gaseous MoO2Br⁻, triplet, anion of: bromodioxomolybdenum by ωB97X-D3(BJ) (remark: a ground state's spin is unsure) → Mo-O distance (center to ligand) 1.720 Å, Mo-Br distance 2.533 Å, Br-Mo-O angle 118 degrees, O-Mo-O angle 124 degrees
the gas-phase reaction MoH2Cp2 + Si(OH)(NH2)3 → MoH2(OSi(NH2)3)Cp + CpH, second reactant: a molecular model of a silanol on nitride; surface modeled: silicon nitride by ωB97X-D3(BJ) → Mo-O distance (new bond in the first product) 1.84 Å, Mo-O Mayer bond order (new bond in the first product) 0.94, Hirshfeld charge on the Mo in the first product 0.49 e, H-C distance (new bond in the second product) 1.11 Å, H-C Mayer bond order (new bond in the second product) 0.92